Computed values

SrCaMnNbO6 (I-4m2) | r2SCAN+U | average Bader volume per Sr atom: 15.9 Å^3 | average Bader volume per Ca atom: 12.9 Å^3 | average Bader volume per Mn atom: 7.3 Å^3 | average Bader volume per Nb atom: 8.5 Å^3 | average Bader volume per O atom: 13.1 Å^3
La3Ni7Au2 (R-3m) | r²SCAN | La 5d partial density of states at the Fermi level per eV per La atom: 0.50 | La 4f partial density of states at the Fermi level per eV per La atom: 0.059 | Ni 3d partial density of states at the Fermi level per eV per Ni atom: 0.49 | Au 5d partial density of states at the Fermi level per eV per Au atom: 0.079
KCe2Cl6 (C2/c) | r2SCAN+U | first-neighbor distance r(Ce–Cl): 2.89 angstrom | first-neighbor distance r(K–Cl): 3.16 angstrom
Cs2Na2PuS4 (C2/m) | r2SCAN+rVV10 | 5p-projected electron count per Cs site in the occupied bands: 5.9 | centroid of the occupied Cs 5p PDOS (E_VBM = 0): -8.04 eV | 6d-projected electron count per Pu site in the occupied bands: 2.3 | 5f-projected electron count per Pu site in the occupied bands: 5.0 | centroid of the occupied Pu 5f PDOS (E_VBM = 0): -1.06 eV | 3p-projected electron count per S site in the occupied bands: 4.9